Calculated properties

α-aluminum(III) oxide (R-3c, No. 167), C incorporated on the Al sublattice complexed with Ge incorporated on the Al sublattice (C_Al–Ge_Al), spin-1/2 center with charge -1 and roughly C3 symmetry; PBEsol on HSE06 geometries (remark: this charge is never the stable one); net spin on all the Al atoms: 0.03 electrons; net spin on all the C atoms: 0.03 electrons; net spin on all the Ge atoms: 0.43 electrons; net spin on all the O atoms: 0.51 electrons